Simulation summary

formula	system	method	remark	Arrhenius activation energy of the reaction from the adsorbed state (250 °C) [eV]	log10 of the rate constant of the reaction from the adsorbed state in s⁻¹ (250 °C)	log10 of the reverse rate constant in s⁻¹ (250 °C)	Arrhenius activation energy of desorption of the gaseous product (250 °C) [eV]	log10 of the rate constant of desorption of the gaseous product in s⁻¹ (250 °C)	log10 of the reaction probability per collision (250 °C)
amorphous SiO2 with 4.1 OH per nm²	reaction Mo(CO)6 → Mo(CO)5* + CO at a full inhibitor layer of methanesulfonic acid (bound by MeSO3H + OH* → CH3SO3* + H2O; 3.4 per nm²), less one molecule per cell,, 1.45 nm² cell, gas at 10 Pa	transition-state theory on rev-vdW-DF2//r2SCAN+rVV10	not checked against measurements; one patch of a glass that a learned potential made; the slab has a lower form; with estimated vibrations	1.50	-1.4	12.2	0.12	12.3	-11.6